Simulation summary

Li4AlNbO6 in #5
functional: r2SCAN meta-GGA
aluminum electric field gradient (Vzz): -0.169 ×10²¹ V/m²
Al-site field-gradient asymmetry parameter: 0.46
Al quadrupolar coupling constant CQ (absolute value): 0.599 MHz
maximum aluminum nuclear quadrupole resonance (NQR) frequency: 0.173 MHz
niobium electric field gradient (Vzz): 4.52 ×10²¹ V/m²
Nb-site field-gradient asymmetry parameter: 0.30

SrY2Mg3 in #123
functional: r2SCAN meta-GGA
strontium electric field gradient (Vzz): -4.20 ×10²¹ V/m²
Sr-site field-gradient asymmetry parameter: 0.00
Sr quadrupolar coupling constant CQ (absolute value): 31.0 MHz
maximum strontium nuclear quadrupole resonance (NQR) frequency: 5.16 MHz
yttrium electric field gradient (Vzz): 2.93 ×10²¹ V/m²
Y-site field-gradient asymmetry parameter: 0.00